Calculated properties

At the MACE-MPA-0 (machine-learned potential) level, columbite-type stannic oxide shows a heat of formation of -1.81 eV per atom. In the lab, SnO2 (tetragonal, P42/mnm) shows a formation enthalpy of -580.7 kJ/mol (298 K).

At the SCAN+rVV10 level, ordered Cd0.75Hg0.25S0.75Te0.25 (P3m1) (remark: doubtful: it includes the strain energy of another functional's geometry) shows a heat of formation of -0.51 eV per atom.

At the PET-OMat-S (machine-learned potential) level, LiCdSBr (P3m1) shows a heat of formation of -1.12 eV per atom.

At the r2SCAN level, Sc2HfNbGe2 (P-4m2) shows a heat of formation of -0.73 eV per atom.